DFT results

Task: estimate the DFT (r2SCAN) result for a neutral Si-site vacancy (4-fold site) in CaFe4Si4Zr in P4/mmm (40-atom cell) (remark: doubtful: it relaxed to a cell whose proportions differ from the given one's by over 8%).
Answer: DOS within ~0.4 eV of EF 0.506 states/eV per atom, spin polarization ratio near the Fermi energy -17.73 %, total spin magnetic moment of the cell 39.15 μB and highest spin moment of any atom 2.717 μB

Q: What does DFT-PBEsol give for AgCoNbRu in Pmmm (remark: doubtful: the average over energy may be far from the value at the Fermi level itself, and can even change the other way)?
A: The spin polarization ratio near the Fermi energy is -43.56 %.

Q: What does rVV10 give for Bi6O3GeS5 in Cm (close pair) (remark: doubtful: a label or description may not fit the structure that was computed)?
A: The pair interaction energy E_int (negative values indicate attraction) is -1.393 eV.

Task: estimate the hybrid DFT (HSE06) result for Sc substituting for Al in 2H-CuAlO2 in P63/mmc (1 in 8).
Answer: calculated largest gap near EF 3.445 eV and calculated E_LUMO − E_HOMO 3.445 eV

Q: What does DFT-PBEsol give for a (010) slab of AuInNiSn in C2/m (4.1 Å film)?
A: The DOS within ~0.2 eV of EF is 0.552 states/eV per atom.

Task: estimate the DFT-PBEsol result for Al3InS4 in Pm.
Answer: average volume per atom 21.0 Å3/atom

Task: estimate the hybrid DFT (HSE06) result for a (101) slab of Ga3Ir2Pd in P4/mmm (5.6 Å film).
Answer: DOS within ~0.2 eV of EF 0.302 states/eV per atom

Q: What does DFT (r2SCAN) give for CGe3 in Imm2?
A: The enthalpy of formation is 0.66 eV per atom.

Task: estimate the DFT-PBEsol result for Ir2Rh3 in P-1 (remark: doubtful: it relaxed to a cell whose proportions differ from the given one's by over 8%).
Answer: DOS within ~0.4 eV of EF 1.133 states/eV per atom

Q: What does WC give for the (010) surface of Mg2Cd3STe4 in Cm (6.7 Å film)?
A: The electron affinity (EA) is 3.66 eV.

Task: estimate the PET-OMat-S (machine-learned potential) result for a neutral Au-on-In antisite in Au4In in C2/m (30-atom cell, Au-rich).
Answer: energy of formation -0.03 eV

Task: estimate the MACE-MPA-0 (machine-learned potential) result for TaTe2Se2 in Pma2.
Answer: bulk modulus B0 35 GPa

Q: What does DFT-PBEsol give for a neutral Sn-site vacancy in a sheet of S4Se2Sn3 (36-atom cell) (remark: doubtful)?
A: The valence band maximum below the vacuum level is 5.84 eV.

Task: estimate the HISS result for a (10-10) slab of CoFeSi in P-62m (20.3 Å film).
Answer: net spin moment 1.26 μB per atom

Q: What does DFT-PBEsol give for a neutral S-site vacancy (site 2 of 2) in Cd2S3SeZn2 in Fmm2 (32-atom cell, from the pure elements)?
A: The energy of formation is 2.83 eV.

Q: What does HISS give for a neutral Si-on-Ge antisite (site 3 of 7) in Ge7SiC4 in P3m1 (36-atom cell)?
A: The DOS within ~0.4 eV of EF is 0.117 states/eV per atom.

Task: estimate the MS1 result for As4GeMg2Si in I-4.
Answer: average volume per atom 24.3 Å3/atom

Task: estimate the MS-PBEl result for the neutral N interstitial in PdY3Zn2 in P4/mmm (24-atom cell).
Answer: DOS within ~0.4 eV of EF 0.608 states/eV per atom

Task: estimate the DFT-PBEsol result for CrRh5V2 in Amm2 (remark: not the ground state; doubtful: two programs disagree under PBEsol).
Answer: highest spin moment of any atom 1.694 μB

Q: What does MS-B86bl give for a (11-20) slab of AuInPd in R-3m (6.6 Å film) (remark: doubtful: it includes the strain energy of another functional's geometry)?
A: The surface energy γ is 0.74 J/m^2.

Q: What does hybrid DFT (HSE06) give for a (100) slab of Ga5N2P3 in Imm2 (7.1 Å film)?
A: The surface energy γ is 0.71 J/m^2.

Task: estimate the DFT (LDA) result for Li at the Ge position in inverse Heusler CoFe2Ge (1 in 8) (remark: doubtful: it includes the strain energy of another functional's geometry).
Answer: ΔE_sub 1.20 eV

Q: What does hybrid DFT (HSE06) give for Pb5S3Se2 in C2/m?
A: The average volume per atom is 27.7 Å3/atom.

Q: What does rVV10 give for Si at the Al position (next to 3 Al, 3 Co, 3 Cu and 2 Ir) in Al5Co2Cu2Ir in C2/m (1 in 15) (remark: doubtful: it includes the strain energy of another functional's geometry)?
A: The ΔE_sub is 0.20 eV.

Task: estimate the hybrid DFT (HSE06) result for Mg at the Mn position in Al2Au4Mn in I4/mmm (1 in 4) (remark: doubtful: it relaxed to a cell whose proportions differ from the given one's by over 8%).
Answer: DOS within ~0.4 eV of EF 0.293 states/eV per atom, spin polarization ratio near the Fermi energy -0.88 %, total spin magnetic moment of the cell 4.815 μB and highest spin moment of any atom 4.433 μB

Q: What does DFT (r2SCAN) give for Co2Ga3RuSc3 in P31m?
A: The unit cell dimension a is 7.082 angstrom and the lattice parameter c is 3.264 angstrom.

Task: estimate the HSE12s result for a (100) slab of Ge2MnNiSr in I-4m2 (4.1 Å film).
Answer: calculated band gap Eg 0.00 eV

Q: What does DFT (r2SCAN) give for Zn at the Al position (site 3 of 4) in Al9CoMoNb in P312 (1 in 27)?
A: The ΔE_sub is 0.74 eV.

Q: What does hybrid DFT (HSE06) give for P substituting for O (next to 4 La) in La2SnO5 in Pbam (1 in 20)?
A: The calculated largest gap near EF is 1.641 eV, the calculated E_LUMO − E_HOMO is 1.641 eV, the total spin magnetic moment of the cell is 1 μB and the highest spin moment of any atom is 0.529 μB.

Q: What does hybrid DFT (HSE06) give for a (101) slab of Al2CuSc3 (about 12 Å thick ({310} on the underlying cubic axes))?
A: The work function φ is 3.55 eV.

Task: estimate the vdW-DF-cx result for Mg at the Zn position in Ag3Sr2Zn in Fmmm (1 in 6) (remark: doubtful: it includes the strain energy of another functional's geometry).
Answer: ΔE_sub 0.20 eV

Q: What does DFT (r2SCAN) give for GaNiV in P-6m2?
A: The average volume per atom is 12.6 Å3/atom.